* a Si vacancy near the interface of HfO2/SiO2 on Si(110), 6.5 Å into the Si from interface 1, the upper (110) face of Si against SiO2, at a site bonded to 4 Si: HSE (remark: one site in one model; a nearby site is lower; a lower state of another sort isn't counted; a broken-symmetry spin state; this method missed its lab check) transition level above valence band of Si (+1/0) 0.16 eV, transition level below conduction band of Si (+1/0) 0.97 eV, transition level above valence band of amorphous SiO2 (+1/0) 3.71 eV, transition level below conduction band of amorphous SiO2 (+1/0) 3.76 eV, transition level above valence band of amorphous HfO2 (+1/0) 3.03 eV, transition level below conduction band of amorphous HfO2 (+1/0) 2.53 eV
* intermediate of the gas-phase silylation Rh(MeCp)(chd) + SiH4 → Rh(SiH3)(chd) + MeCpH, singlet, whose only reacting bonds are the old Rh-C and the new Rh-Si, off the path; MeCpH: 1-methylcyclopentadiene, chd: 1,3-cyclohexadiene: ωB97X-D3(BJ) Rh-C distance (bond that the reaction breaks) 2.22 Å, Rh-C Mayer bond order (bond that the reaction breaks) 1.80, H-Si distance (bond that the reaction breaks) 2.09 Å, H-Si Mayer bond order (bond that the reaction breaks) 0.22, Rh-Si distance (bond that the reaction forms) 2.29 Å, Rh-Si Mayer bond order (bond that the reaction forms) 0.83
* polar orthorhombic (Pca21) ZrO2 with Si on 3.12% of the cation sites and Ti on 3.12% of the cation sites, stress-free, one quasi-random Zr30SiTiO64 cell: r2SCAN+rVV10 (remark: the polar phase is strongly distorted) mean Born effective charge of Si 3.95 e, mean Born effective charge of Zr 5.40 e, mean Born effective charge of Ti 5.38 e, mean Born effective charge of O -2.68 e
* one B atom on free-standing monolayer 1H-WS2 with one S vacancy in the upper face: transition-state theory on HSE06-D3(BJ) on r2SCAN+rVV10 geometries (remark: not checked against measurements; bonds of the sheet break open; only between two bound sites, not for getting free; rough, by a factor of ten or more; no tunnelling) log10 of the rate of crossing the barrier through the sheet in s⁻¹ (from where it lands from above, 25 °C) -36.7, log10 of the rate of crossing the barrier through the sheet in s⁻¹ (from where it lands from above, 400 °C) -9.0
* aqueous H2O2/HCl oxidation of the corner SiH-Si bond on an H-terminated Si10 cage representing Si(111), 3 further explicit waters, etchant at 1 mol/L, its parts already together, one-step oxidation: r2SCAN-D4/SMD//B3LYP-D4 (remark: this method missed its lab check; the change with temperature is unreliable; another saddle is lower in this method) log10 of the Eyring rate per bond in s⁻¹ (80 °C, 1 mol/L of preassociated etchant) -4.1
* rock salt Al0.67Sc0.33N with As on 8.33% of the anion sites, stress-free, one quasi-random Al32Sc16N44As4 cell: r2SCAN+rVV10 effective coordination number of N 5.1, mean bond length of N 2.073 Å
* S-on-O substitution near the interface between an amorphous HfO2 overlayer and a MoS2 monolayer, 1.2 Å into the amorphous HfO2 from interface 1, at a site bonded to 3 Hf: HSE06+D3(BJ) (remark: one site in one model) net spin moment (charge state +4) 0.00 μB, length of the S atom's shortest bond, to O (charge state +4) 1.571 Å, intrinsic atomic orbital (IAO) charge of the S atom (charge state +4) 0.87 e
* initially bare GaAs(110), then modified (added Cl: 1.5 per nm²), recoil ejection of Cl from the surface, kick along the outward normal to the Cl atom, which has 1 Cl-Ga bond to the surface and is outermost, 1.35 nm² cell at 0 K: r2SCAN molecular dynamics (remark: not checked against measurements) threshold recoil energy 4.44 eV, ratio of the threshold recoil energy to the frozen-atom removal energy 1.09